Relaxed structures from a DFT study of interstitial O in a stack of monoclinic HfO2(001) between Ti3AlC(001) electrodes

They can include metastable forms and reference structures, such as a clean host or a free molecule. Learned potentials proposed many of the starting structures, and made any amorphous part.

A periodic cell (Al24C16Hf60O121Ti56, net moment 0.8 μB), relaxed in r2SCAN:
277
Lattice="11.465 0 0 0.1213 11.555 0 -0.1703 -0.0264 27.0617" pbc="T T T"
Al 5.265 0.019 0.006
Al 11.002 0.02 0.047
Ti 5.622 3.104 -0.001
Ti 2.589 6.058 0.035
Al 8.373 8.824 0.011
Al 8.284 3.076 0.226
Al 5.438 5.776 0.201
Al 2.541 8.796 0.175
Ti 1.072 1.567 1.821
Ti 6.871 10.203 1.828
Ti 3.903 1.559 1.85
Ti 1.106 4.408 1.88
Ti 9.718 7.299 1.925
C 2.458 0.104 1.952
C 8.204 0.091 2.025
Ti 6.75 1.507 2.015
Ti 9.67 1.521 2.046
C 11.104 2.978 2.045
Ti 3.919 4.388 2.02
Ti 1.07 7.262 2.045
Ti 6.904 7.351 1.971
C 5.427 8.747 1.974
C 11.166 8.755 2.003
Ti 4.037 10.224 2.004
Ti 9.713 10.178 1.967
C 5.372 2.981 2.085
Ti 9.731 4.463 2.129
C 2.535 5.864 2.1
C 8.278 5.868 2.065
Ti 4.006 7.283 2.119
Ti 1.124 10.221 2.065
Ti 6.823 4.438 2.222
Ti 8.126 -0.001 4.105
Al 5.335 0.086 4.101
Al 11.069 0.108 4.083
Ti 2.525 0.208 4.059
Al 2.502 2.972 4.124
Ti 11.223 3.018 4.142
Al 2.573 8.743 4.091
Al 8.294 8.746 4.111
Ti 11.076 8.673 4.096
Ti 5.53 8.821 4.079
Ti 5.271 2.891 4.167
Al 8.248 2.952 4.156
Ti 2.457 5.745 4.173
Al 5.4 5.866 4.166
Al 11.136 5.855 4.166
Ti 8.328 5.956 4.2
Ti 1.15 10.197 6.017
Ti 9.662 1.502 6.143
Ti 3.982 7.3 6.136
C 2.476 0.09 6.161
C 8.206 0.067 6.195
C 11.094 2.967 6.243
Ti 6.833 4.4 6.193
C 5.423 8.747 6.156
C 11.164 8.743 6.189
Ti 9.719 10.149 6.175
Ti 4.059 10.247 6.174
Ti 6.731 1.451 6.267
Ti 1.105 1.577 6.271
C 5.386 2.958 6.259
Ti 3.919 4.383 6.283
Ti 9.715 4.44 6.271
C 2.535 5.861 6.286
Ti 1.068 7.256 6.257
Ti 6.887 7.337 6.294
Ti 6.863 10.186 6.336
Ti 3.921 1.523 6.383
C 8.261 5.863 6.362
Ti 9.715 7.302 6.416
Ti 1.089 4.41 6.453
Al 11.073 0.012 8.03
Al 2.574 8.858 7.996
Al 8.251 2.838 8.09
Al 5.385 5.839 8.141
Ti 5.347 8.592 8.24
Al 8.342 8.814 8.246
Al 5.312 0.045 8.331
Ti 8.307 0.058 8.277
Al 2.581 3.047 8.294
Ti 5.337 3.145 8.337
Al 11.079 5.844 8.272
Ti 11.379 8.924 8.3
Ti 2.394 11.512 8.274
Ti 11.102 2.723 8.379
Ti 2.639 6.15 8.431
Ti 8.243 5.428 8.537
O 8.478 9.875 9.709
O 3.556 3.2 9.917
O 2.48 0.678 10.029
O 10.37 5.864 9.988
O 8.101 1.086 10.09
O 5.856 8.386 10.095
O 11.233 8.589 10.229
O 0.249 2.378 10.334
O 5.327 11.492 10.304
O 2.555 6.754 10.454
O 7.616 4.926 10.554
Hf 6.409 6.504 10.869
Hf 1.795 8.562 10.858
Hf 4.051 1.557 11.019
Hf 10.967 4.132 10.968
Hf 7.757 2.94 11.102
Hf 0.84 0.646 11.243
Hf 3.213 4.962 11.197
Hf 8.725 11.109 11.19
Hf 10.155 7.373 11.388
Hf 5.428 9.796 11.411
O 5.819 2.551 11.483
O 8.136 7.374 11.58
O 10.38 0.14 11.748
O 1.244 4.703 11.713
O 3.483 9.424 11.664
O 5.098 5.421 12.075
O 9.615 3.141 12.161
O 2.723 0.799 12.44
O 0.577 7.643 12.405
O 7.315 10.118 12.353
O 3.543 3.195 12.548
O 1.23 10.206 12.468
O 10.414 5.612 12.597
O 5.838 7.89 12.624
O 8.068 1.006 12.7
O 0.473 1.697 13.047
O 9.719 8.733 12.976
O 7.377 3.9 13.061
O 2.877 6.081 13.131
O 5.068 10.899 13.176
Hf 5.412 3.58 13.439
Hf 9.969 1.274 13.539
Hf 7.723 8.237 13.501
Hf 3.064 10.493 13.527
Hf 0.884 5.859 13.554
Hf 9.084 4.58 13.892
Hf 4.537 6.881 13.914
Hf 0.012 9.205 13.912
Hf 6.753 -0.01 13.985
Hf 2.232 2.258 13.976
O 5.79 1.774 14.265
O 1.287 4.035 14.335
O 8.209 6.416 14.256
O 3.573 8.656 14.284
O 10.568 11.035 14.342
O 5.455 5.186 14.828
O 9.999 2.911 14.858
O 0.915 7.495 14.944
O 7.793 9.828 14.914
O 3.095 0.544 14.976
O 8.47 0.828 15.215
O 3.883 3.147 15.177
O 10.816 5.451 15.185
O 6.259 7.771 15.193
O 1.656 10.065 15.17
O 8.069 4.292 15.721
O 10.378 8.86 15.704
O 1.141 1.935 15.779
O 3.57 6.602 15.808
O 5.894 11.245 15.825
Hf 4.767 1.462 16.147
Hf 0.228 3.765 16.142
Hf 7.141 6.088 16.125
Hf 9.48 10.689 16.141
Hf 2.578 8.37 16.153
Hf 8.531 2.472 16.538
Hf 1.635 0.131 16.592
Hf 3.973 4.758 16.552
Hf 10.887 7.076 16.559
Hf 6.32 9.388 16.574
O 6.52 2.197 16.895
O 1.966 4.5 16.908
O 4.308 9.134 16.907
O 8.871 6.75 16.952
O 11.218 11.347 16.958
O 10.415 2.732 17.481
O 5.874 5.057 17.504
O 1.317 7.345 17.542
O 8.219 9.666 17.54
O 3.537 0.421 17.56
O 8.821 0.582 17.788
O 4.249 2.88 17.777
O 11.17 5.204 17.808
O 6.61 7.515 17.805
O 2.051 9.807 17.832
O 1.263 1.129 18.415
O 8.158 3.517 18.357
O 3.619 5.709 18.444
O 10.513 8.127 18.374
O 5.948 10.356 18.433
Hf 6.155 3.174 18.736
Hf 10.712 0.847 18.753
Hf 1.606 5.467 18.773
Hf 8.504 7.801 18.784
Hf 3.947 10.092 18.792
Hf 3.007 1.834 19.193
Hf 9.883 4.197 19.165
Hf 5.351 6.488 19.195
Hf 0.776 8.774 19.208
Hf 7.69 11.102 19.186
O 6.63 1.36 19.531
O 2 3.599 19.508
O 4.346 8.25 19.542
O 11.357 10.604 19.619
O 9.051 6.045 19.671
O 10.766 2.515 20.047
O 1.673 7.095 20.141
O 3.898 0.15 20.157
O 6.274 4.791 20.161
O 8.582 9.42 20.165
O 4.688 2.753 20.35
O 9.254 0.42 20.373
O 7.02 7.368 20.415
O 0.137 5.042 20.45
O 2.462 9.657 20.537
O 8.79 3.863 20.953
O 11.151 8.429 21.016
O 6.649 10.82 21.016
O 1.966 1.497 21.081
O 4.367 6.191 21.063
Hf 5.532 1.024 21.341
Hf 0.998 3.319 21.345
Hf 7.921 5.671 21.44
Hf 3.4 7.957 21.44
Hf 10.293 10.299 21.407
Hf 9.238 2.06 21.725
Hf 4.852 4.338 21.797
Hf 0.234 6.653 21.825
Hf 7.106 9.008 21.834
Hf 2.469 11.238 21.924
O 2.799 3.968 22.11
O 7.28 1.649 22.226
O 5.093 8.747 22.206
O 0.514 10.907 22.379
O 11.134 2.283 22.512
O 9.732 5.976 22.496
O 2.105 6.866 22.673
O 4.244 0.041 22.786
O 6.68 4.649 22.827
O 9.069 9.231 22.766
O 9.558 0.237 22.945
O 5.027 2.466 22.895
O 7.428 7.204 22.973
O 0.533 4.732 23.136
O 2.845 9.344 23.287
O 8.856 3.152 23.576
O 11.324 7.771 23.614
O 4.431 5.314 23.671
O 6.781 10.081 23.677
O 1.937 0.715 23.868
Hf 2.48 4.88 23.927
Hf -0.069 0.854 23.974
Hf 6.973 2.542 24.091
Hf 9.315 7.381 24.053
Hf 4.8 9.787 24.113
Hf 3.771 1.585 24.324
Hf 10.296 4.312 24.291
Hf 6.141 6.171 24.427
Hf 8.648 10.673 24.377
Hf 1.617 8.149 24.499
O 5.331 7.975 24.863
O 7.622 0.816 24.96
O 2.648 3.205 25.017
O 8.19 5.946 24.999
O 11.123 2.605 25.053
O 2.245 6.399 25.175
O 5.353 2.355 25.309
O 10.568 11.23 25.308
O 9.038 8.854 25.415
O 4.284 11.447 25.413
Al 2.403 3.02 26.944
Ti 5.164 8.475 26.895
Ti 2.525 11.415 26.919
Ti 7.904 0.359 26.987
Ti 10.864 3.012 26.96
Ti 7.992 5.66 26.967
Al 10.889 5.803 26.956
Ti 11.03 8.705 26.97

A periodic cell (Al24C16Hf60O121Ti56, net moment 0.9 μB), relaxed in r2SCAN:
277
Lattice="11.465 0 0 0.1213 11.555 0 -0.1703 -0.0264 27.0617" pbc="T T T"
Al 5.302 0.045 0
Al 11.04 0.052 0.049
Ti 2.642 6.088 0.031
Al 8.408 8.85 0.014
Al 8.321 3.101 0.224
Al 5.482 5.803 0.209
Al 2.587 8.825 0.167
Ti 1.122 1.606 1.817
Ti 6.909 10.243 1.83
Ti 3.955 1.583 1.851
Ti 1.144 4.451 1.872
Ti 9.771 7.326 1.92
C 2.502 0.137 1.955
C 8.247 0.123 2.028
Ti 6.8 1.543 2.019
C 11.149 3.013 2.038
Ti 3.958 4.412 2.019
Ti 1.127 7.306 2.045
Ti 6.957 7.39 1.971
C 5.474 8.781 1.989
C 11.212 8.788 1.999
Ti 9.75 10.203 1.962
Ti 4.077 10.251 2.009
Ti 9.718 1.55 2.055
C 5.417 3.012 2.087
Ti 9.77 4.492 2.13
C 2.583 5.897 2.095
C 8.322 5.902 2.058
Ti 4.059 7.312 2.127
Ti 1.165 10.258 2.064
Ti 6.865 4.474 2.225
Ti 8.171 0.019 4.109
Al 5.386 0.118 4.11
Al 11.116 0.14 4.077
Ti 2.579 0.244 4.062
Al 2.553 3.005 4.119
Ti 11.28 3.054 4.132
Ti 11.119 8.726 4.09
Al 2.628 8.785 4.098
Al 8.349 8.79 4.117
Ti 5.599 8.869 4.099
Ti 5.316 2.918 4.171
Al 8.293 2.99 4.151
Ti 2.512 5.781 4.168
Al 5.456 5.906 4.163
Al 11.191 5.899 4.154
Ti 8.381 6.013 4.192
Ti 1.186 10.255 6.022
Ti 9.725 1.543 6.109
Ti 4.067 7.334 6.13
C 2.531 0.125 6.161
C 8.262 0.111 6.186
C 11.155 3.011 6.232
Ti 6.873 4.461 6.175
Ti 9.777 4.491 6.236
Ti 1.145 7.317 6.243
C 5.5 8.795 6.182
C 11.22 8.787 6.174
Ti 9.753 10.181 6.223
Ti 4.118 10.277 6.194
Ti 6.79 1.503 6.27
Ti 1.163 1.62 6.272
C 5.438 3.002 6.272
Ti 3.956 4.402 6.275
C 2.597 5.908 6.274
C 8.321 5.901 6.348
Ti 6.987 7.411 6.313
Ti 3.983 1.548 6.396
Ti 1.139 4.461 6.449
Ti 9.776 7.35 6.394
Ti 6.936 10.236 6.455
Al 8.334 2.981 8.043
Al 2.665 8.879 8.01
Al 11.079 0.053 8.069
Al 5.452 5.883 8.085
Ti 8.312 0.353 8.272
Al 2.628 3.066 8.29
Al 11.112 5.899 8.269
Ti 5.437 8.596 8.275
Ti 11.487 8.96 8.272
Ti 2.416 11.542 8.264
Al 5.332 0.07 8.375
Ti 11.127 2.772 8.366
Ti 5.401 3.224 8.355
Ti 2.713 6.157 8.415
Al 8.493 8.84 8.376
Ti 8.333 5.553 8.505
O 3.56 3.204 9.927
O 10.169 5.888 9.921
O 2.432 0.713 10.013
O 5.879 8.307 10.138
O 11.39 8.435 10.117
O 7.958 0.728 10.168
O 8.89 9.026 10.185
O 0.211 2.412 10.335
O 5.236 11.448 10.3
O 7.48 4.718 10.449
O 2.584 6.714 10.442
Hf 10.851 4.167 10.935
Hf 6.378 6.377 10.882
Hf 1.806 8.495 10.885
Hf 4.013 1.531 11.02
Hf 7.734 2.729 11.085
Hf 0.792 0.669 11.219
Hf 3.137 4.914 11.215
Hf 8.818 10.783 11.18
Hf 10.026 7.494 11.275
Hf 5.387 9.752 11.406
O 5.79 2.451 11.514
O 10.363 0.084 11.735
O 1.153 4.707 11.677
O 8.053 7.067 11.745
O 3.463 9.386 11.691
O 9.568 3.073 12.116
O 5.034 5.348 12.074
O 7.268 10.037 12.321
O 2.681 0.765 12.431
O 0.459 7.631 12.388
O 1.205 10.157 12.469
O 3.498 3.16 12.55
O 10.332 5.584 12.56
O 5.771 7.838 12.647
O 8.07 0.896 12.671
O 9.63 8.802 12.896
O 0.433 1.669 13.035
O 7.346 3.837 13.025
O 2.8 6.071 13.11
O 5.04 10.865 13.167
Hf 5.383 3.535 13.435
Hf 9.923 1.235 13.52
Hf 0.784 5.839 13.522
Hf 7.645 8.159 13.514
Hf 3.024 10.465 13.527
Hf 9.028 4.554 13.864
Hf 4.467 6.838 13.915
Hf 11.428 9.175 13.889
Hf 2.185 2.229 13.97
Hf 6.849 11.501 13.956
O 5.772 1.735 14.267
O 1.245 4.015 14.312
O 8.2 6.389 14.328
O 3.533 8.627 14.293
O 10.537 11.007 14.339
O 9.953 2.889 14.829
O 5.411 5.151 14.819
O 0.869 7.472 14.927
O 7.747 9.793 14.9
O 3.055 0.514 14.972
O 8.436 0.796 15.208
O 3.85 3.108 15.172
O 10.775 5.427 15.169
O 6.219 7.729 15.204
O 1.608 10.035 15.165
O 8.013 4.249 15.706
O 10.308 8.815 15.667
O 1.095 1.906 15.766
O 3.52 6.566 15.806
O 5.858 11.21 15.813
Hf 4.741 1.425 16.138
Hf 0.192 3.742 16.121
Hf 7.114 6.054 16.139
Hf 2.538 8.344 16.147
Hf 9.442 10.658 16.128
Hf 8.495 2.445 16.522
Hf 3.937 4.721 16.545
Hf 10.847 7.051 16.546
Hf 1.598 0.104 16.583
Hf 6.283 9.362 16.566
O 6.487 2.161 16.899
O 1.93 4.464 16.902
O 4.271 9.101 16.909
O 8.843 6.702 16.98
O 11.182 11.308 16.955
O 10.379 2.707 17.463
O 5.833 5.025 17.506
O 1.275 7.319 17.531
O 8.183 9.638 17.531
O 3.502 0.392 17.554
O 8.789 0.555 17.782
O 4.218 2.852 17.774
O 11.138 5.179 17.797
O 6.58 7.488 17.812
O 2.018 9.784 17.828
O 8.128 3.502 18.347
O 1.231 1.113 18.403
O 3.585 5.691 18.437
O 10.48 8.124 18.356
O 5.916 10.339 18.426
Hf 10.68 0.829 18.741
Hf 6.125 3.153 18.731
Hf 1.573 5.446 18.762
Hf 8.474 7.782 18.784
Hf 3.916 10.073 18.786
Hf 2.977 1.812 19.185
Hf 9.851 4.18 19.154
Hf 5.317 6.465 19.191
Hf 0.742 8.755 19.199
Hf 7.661 11.081 19.178
O 6.608 1.342 19.531
O 1.978 3.582 19.505
O 4.324 8.233 19.544
O 11.338 10.592 19.619
O 9.037 6.034 19.68
O 10.738 2.502 20.034
O 1.645 7.081 20.132
O 3.875 0.136 20.153
O 6.251 4.776 20.162
O 8.557 9.407 20.161
O 4.664 2.74 20.347
O 9.232 0.405 20.369
O 0.116 5.026 20.445
O 6.997 7.351 20.419
O 2.44 9.644 20.538
O 8.766 3.85 20.948
O 11.122 8.415 21.008
O 6.62 10.803 21.01
O 1.943 1.483 21.074
O 4.339 6.175 21.06
Hf 5.512 1.011 21.335
Hf 0.981 3.308 21.34
Hf 7.904 5.659 21.439
Hf 3.382 7.947 21.437
Hf 10.278 10.292 21.403
Hf 9.223 2.048 21.716
Hf 4.835 4.327 21.795
Hf 0.216 6.641 21.816
Hf 7.085 8.997 21.829
Hf 2.452 11.229 21.922
O 2.782 3.953 22.114
O 7.265 1.634 22.223
O 5.073 8.733 22.211
O 0.498 10.897 22.386
O 11.12 2.268 22.5
O 9.716 5.968 22.499
O 2.085 6.857 22.668
O 4.225 0.035 22.785
O 6.667 4.637 22.831
O 9.048 9.228 22.759
O 9.546 0.231 22.941
O 5.016 2.457 22.89
O 7.413 7.198 22.975
O 0.513 4.729 23.135
O 2.829 9.339 23.291
O 8.847 3.145 23.568
O 11.312 7.771 23.602
O 4.42 5.315 23.669
O 6.762 10.086 23.67
O 1.927 0.723 23.869
Hf 2.462 4.882 23.922
Hf -0.081 0.858 23.975
Hf 9.306 7.394 24.042
Hf 6.964 2.542 24.076
Hf 4.785 9.783 24.115
Hf 3.765 1.591 24.323
Hf 10.27 4.325 24.294
Hf 6.134 6.166 24.427
Hf 8.626 10.678 24.367
Hf 1.601 8.147 24.499
O 5.343 7.979 24.87
O 7.611 0.823 24.962
O 11.119 2.622 25.044
O 2.651 3.215 25.02
O 8.206 5.933 24.985
O 2.257 6.406 25.173
O 5.348 2.383 25.306
O 10.538 11.264 25.323
O 9.026 8.867 25.402
O 4.299 11.461 25.414
Al 2.438 3.047 26.944
Al 10.928 5.835 26.948
Ti 5.205 8.5 26.902
Ti 2.558 11.444 26.922
Ti 7.953 0.384 26.984
Ti 10.897 3.039 26.954
Ti 8.034 5.684 26.963
Ti 11.074 8.742 26.968
Ti 5.487 3.105 27.057

A periodic cell (Al24C16Hf60O121Ti56, net moment 0.4 μB), relaxed in r2SCAN:
277
Lattice="11.465 0 0 0.1213 11.555 0 -0.1703 -0.0264 27.0617" pbc="T T T"
Al 5.304 0.048 0.004
Ti 5.657 3.134 -0.003
Ti 2.644 6.09 0.035
Al 8.409 8.853 0.016
Al 11.042 0.056 0.053
Al 8.324 3.106 0.227
Al 5.484 5.806 0.215
Al 2.588 8.828 0.17
Ti 1.122 1.607 1.823
Ti 6.911 10.245 1.834
Ti 3.956 1.588 1.855
Ti 1.148 4.452 1.875
Ti 9.771 7.332 1.924
C 2.504 0.141 1.958
C 8.248 0.126 2.033
Ti 6.802 1.547 2.021
C 11.151 3.017 2.042
Ti 3.962 4.416 2.025
Ti 1.127 7.308 2.049
Ti 6.956 7.393 1.977
C 5.475 8.785 1.994
C 11.213 8.792 2.002
Ti 9.753 10.209 1.965
Ti 4.079 10.255 2.012
Ti 9.717 1.555 2.058
C 5.419 3.016 2.09
Ti 9.774 4.497 2.134
C 2.585 5.9 2.099
C 8.324 5.906 2.064
Ti 4.059 7.317 2.132
Ti 1.168 10.26 2.068
Ti 6.869 4.476 2.229
Ti 8.169 0.031 4.114
Al 5.387 0.124 4.116
Al 11.116 0.144 4.081
Ti 2.58 0.246 4.066
Al 2.556 3.008 4.124
Ti 11.281 3.057 4.136
Ti 11.12 8.729 4.094
Al 2.628 8.789 4.101
Al 8.35 8.798 4.122
Ti 5.6 8.875 4.104
Ti 5.323 2.92 4.176
Al 8.295 2.995 4.157
Ti 2.513 5.785 4.171
Al 5.46 5.912 4.168
Al 11.193 5.904 4.157
Ti 8.383 6.02 4.198
Ti 1.187 10.257 6.025
Ti 9.726 1.548 6.115
Ti 4.065 7.343 6.13
C 2.53 0.13 6.166
C 8.266 0.115 6.198
C 11.156 3.016 6.237
Ti 6.879 4.466 6.181
Ti 9.787 4.503 6.232
Ti 1.143 7.318 6.246
C 5.502 8.801 6.186
C 11.222 8.791 6.18
Ti 9.755 10.186 6.224
Ti 4.12 10.285 6.197
Ti 6.791 1.506 6.291
Ti 1.156 1.618 6.275
C 5.441 3.007 6.279
Ti 3.959 4.409 6.271
C 2.599 5.912 6.276
Ti 6.991 7.42 6.324
Ti 3.982 1.555 6.393
C 8.325 5.909 6.355
Ti 9.774 7.362 6.407
Ti 1.145 4.463 6.452
Ti 6.937 10.241 6.465
Al 8.349 2.994 8.036
Al 2.668 8.885 8.011
Al 11.069 0.051 8.082
Al 5.454 5.891 8.078
Ti 8.287 0.338 8.308
Al 2.629 3.066 8.29
Al 11.114 5.903 8.276
Ti 5.433 8.604 8.277
Ti 11.496 8.955 8.28
Ti 2.408 11.544 8.27
Al 5.32 0.08 8.378
Ti 11.132 2.773 8.371
Ti 5.404 3.237 8.355
Ti 2.72 6.166 8.413
Al 8.516 8.893 8.417
Ti 8.341 5.558 8.514
O 3.554 3.212 9.927
O 10.16 5.882 9.925
O 2.426 0.725 10.013
O 5.871 8.311 10.136
O 11.41 8.4 10.112
O 7.912 0.881 10.177
O 8.92 8.973 10.226
O 0.201 2.408 10.341
O 5.232 11.461 10.305
O 7.446 4.728 10.438
O 2.604 6.712 10.444
Hf 10.85 4.166 10.94
Hf 6.364 6.394 10.891
Hf 1.815 8.488 10.892
Hf 4.003 1.539 11.028
Hf 7.723 2.772 11.117
Hf 8.79 10.841 11.065
Hf 0.782 0.653 11.215
Hf 3.136 4.913 11.229
Hf 10.028 7.49 11.289
Hf 5.396 9.761 11.41
O 5.769 2.48 11.519
O 10.34 0.077 11.708
O 1.154 4.709 11.675
O 3.467 9.392 11.692
O 8.048 7.038 11.753
O 9.568 3.089 12.132
O 5.03 5.354 12.088
O 7.29 10.043 12.287
O 2.681 0.759 12.432
O 0.486 7.627 12.391
O 1.202 10.158 12.472
O 3.484 3.16 12.555
O 10.339 5.581 12.57
O 5.768 7.842 12.644
O 8.056 0.921 12.666
O 0.424 1.649 13.034
O 7.339 3.844 13.046
O 9.643 8.71 12.961
O 2.802 6.059 13.119
O 5.048 10.854 13.172
Hf 5.373 3.53 13.445
Hf 9.91 1.218 13.509
Hf 0.784 5.837 13.528
Hf 7.653 8.151 13.512
Hf 3.026 10.459 13.527
Hf 9.035 4.55 13.875
Hf 4.472 6.834 13.918
Hf 11.43 9.163 13.897
Hf 6.863 11.495 13.942
Hf 2.175 2.219 13.971
O 5.769 1.726 14.263
O 1.235 4.005 14.31
O 8.192 6.381 14.337
O 3.529 8.619 14.292
O 10.527 10.992 14.329
O 9.951 2.874 14.832
O 5.409 5.146 14.829
O 0.868 7.461 14.935
O 7.749 9.786 14.894
O 3.055 0.508 14.972
O 8.434 0.788 15.204
O 3.848 3.102 15.171
O 10.772 5.419 15.176
O 6.215 7.725 15.205
O 1.612 10.03 15.169
O 8.02 4.245 15.719
O 10.328 8.819 15.694
O 1.097 1.901 15.771
O 3.521 6.562 15.811
O 5.864 11.205 15.81
Hf 4.744 1.416 16.134
Hf 0.19 3.734 16.122
Hf 7.113 6.049 16.142
Hf 9.444 10.652 16.127
Hf 2.539 8.338 16.15
Hf 8.497 2.436 16.521
Hf 3.937 4.715 16.546
Hf 1.6 0.097 16.585
Hf 10.847 7.045 16.554
Hf 6.283 9.359 16.561
O 6.487 2.158 16.898
O 1.929 4.461 16.902
O 4.271 9.099 16.909
O 8.842 6.7 16.984
O 11.182 11.312 16.952
O 10.38 2.7 17.467
O 5.833 5.019 17.512
O 1.277 7.314 17.538
O 8.183 9.632 17.53
O 3.504 0.386 17.555
O 8.789 0.549 17.782
O 4.217 2.846 17.773
O 11.138 5.173 17.802
O 6.578 7.483 17.814
O 2.018 9.779 17.832
O 1.232 1.107 18.407
O 8.129 3.492 18.352
O 3.585 5.685 18.44
O 10.481 8.111 18.369
O 5.917 10.334 18.427
Hf 10.681 0.826 18.74
Hf 6.125 3.149 18.729
Hf 1.574 5.442 18.763
Hf 8.473 7.778 18.785
Hf 3.918 10.069 18.786
Hf 2.979 1.808 19.184
Hf 9.85 4.175 19.155
Hf 5.317 6.461 19.191
Hf 0.744 8.75 19.202
Hf 7.661 11.077 19.176
O 6.606 1.336 19.531
O 1.978 3.577 19.506
O 4.323 8.228 19.546
O 11.336 10.587 19.619
O 9.034 6.028 19.683
O 10.738 2.498 20.037
O 1.646 7.077 20.137
O 3.876 0.132 20.154
O 6.252 4.773 20.166
O 8.557 9.405 20.163
O 4.664 2.737 20.348
O 9.232 0.402 20.369
O 0.116 5.023 20.449
O 6.996 7.349 20.421
O 2.44 9.641 20.542
O 8.767 3.847 20.953
O 11.124 8.413 21.014
O 6.62 10.8 21.011
O 1.944 1.48 21.078
O 4.34 6.172 21.064
Hf 5.512 1.008 21.334
Hf 0.984 3.305 21.341
Hf 7.904 5.655 21.439
Hf 3.382 7.943 21.438
Hf 10.278 10.289 21.403
Hf 9.225 2.044 21.715
Hf 4.836 4.324 21.796
Hf 0.217 6.637 21.818
Hf 7.085 8.995 21.828
Hf 2.453 11.226 21.924
O 2.783 3.952 22.117
O 7.265 1.632 22.224
O 5.073 8.733 22.214
O 0.498 10.896 22.388
O 11.119 2.27 22.503
O 9.716 5.964 22.505
O 2.085 6.856 22.673
O 4.225 0.032 22.787
O 6.667 4.632 22.837
O 9.047 9.225 22.762
O 9.546 0.228 22.943
O 5.016 2.454 22.891
O 7.412 7.195 22.976
O 0.514 4.728 23.14
O 2.829 9.337 23.296
O 8.849 3.142 23.573
O 11.31 7.768 23.606
O 4.422 5.315 23.672
O 6.763 10.085 23.673
O 1.928 0.722 23.874
Hf 2.464 4.883 23.924
Hf -0.08 0.856 23.973
Hf 9.303 7.397 24.04
Hf 6.963 2.543 24.073
Hf 4.786 9.783 24.115
Hf 3.766 1.59 24.325
Hf 10.272 4.319 24.297
Hf 6.135 6.166 24.43
Hf 8.625 10.68 24.37
Hf 1.6 8.145 24.501
O 5.343 7.979 24.875
O 7.612 0.824 24.965
O 11.123 2.62 25.047
O 2.654 3.216 25.024
O 8.206 5.941 24.992
O 2.259 6.407 25.177
O 5.351 2.386 25.307
O 10.538 11.268 25.327
O 9.029 8.868 25.404
O 4.303 11.462 25.417
Al 2.44 3.049 26.948
Ti 5.208 8.501 26.907
Ti 2.558 11.448 26.925
Ti 7.955 0.385 26.987
Ti 10.901 3.04 26.958
Ti 8.035 5.69 26.968
Al 10.93 5.837 26.952
Ti 11.074 8.745 26.971
